Computed values

| Crystal | Symmetry | Case | Method | Remark | CQ(⁴⁷Ti) [MHz] |
|---|---|---|---|---|---|
| rutile TiO2 | - | substitutional Pt on the Ti site, charge -1, spin 1/2, about D2h symmetry, nucleus: Ti with 6 O at 1.88 to 1.99 Å, 3.58 Å from the atom with the most spin, mean of 4 alike | PBEsol on HSE06 geometries | not checked against measurements | -23.1 |
| Hf1 O4 Zr1 | #7 | complex of substitutional Al on the Hf site and substitutional Ti on the Hf site, polar orthorhombic phase, Hf and Zr in alternate (001) planes, charge 0, spin 1/2, about C1 symmetry, nucleus: Ti with 7 O at 1.84 to 2.71 Å, part of the defect, 2.71 Å from the atom with the most spin | PBEsol on HSE06 geometries | not checked against measurements; a lower, rearranged state exists | 45.0 |
| tetragonal SrTiO3 | - | substitutional vanadium on the Ti site, charge -1, spin 1, about C1 symmetry, nucleus: Ti with 6 O at 1.84 to 2.04 Å, 3.85 Å from the atom with the most spin | DD-PBE0 on HSE06 geometries | not checked against measurements; some of the distortion may be the host's own | -11.2 |
| HfO2 | Pca21 | F on O's site next to Ti on Hf's site, charge -1, spin 1, on the O site with 3 Hf at a mean 2.10 Å, about C1 symmetry, nucleus: Ti with 6 O at 2.16 to 2.39 Å and 1 F at 2.20 Å, part of the defect and with the most spin | r²SCAN on HSE06 geometries | not checked against measurements; the electron may be partly the host's own | -23.2 |
| zircon-type HfSiO4 | - | complex of substitutional Al on the Si site and substitutional Ti on the Hf site, charge +1, spin 1, about C1 symmetry, nucleus: Ti with 8 O at 1.94 to 2.35 Å, part of the defect, 4.49 Å from the atom with the most spin | DD-PBE0 on HSE06 geometries | not checked against measurements; the sign means little, as η is near 1 | -37.3 |
| beta-Si3N4 | #176 | complex of a Si-on-N antisite defect and substitutional Ti on the Si site, charge 0, spin 1/2, on the N site with 3 Si at a mean 1.73 Å, about Cs symmetry, nucleus: Ti with 4 N at 2.15 to 2.52 Å and 1 Si at 2.32 Å, part of the defect and with the most spin | DD-PBE0 on HSE06 geometries | not checked against measurements | 66.6 |
| 4H-SiC | - | complex of substitutional Ti on the Si site and a C self-interstitial, 4H polytype, charge -1, spin 1/2, on the quasi-cubic site of Si, about Cs symmetry, nucleus: Ti with 5 C at 1.91 to 2.09 Å, part of the defect, 1.91 Å from the atom with the most spin | PBEsol on HSE06 geometries | not checked against measurements | -44.4 |
| diamond cubic Si | Fd-3m | interstitial Ti, charge 0, spin 1, about C3v symmetry, nucleus: Ti with 10 Si at 2.43 to 2.78 Å, part of the defect and with the most spin | PBEsol on HSE06 geometries | not checked against measurements; the ground state is unsure | -7.11 |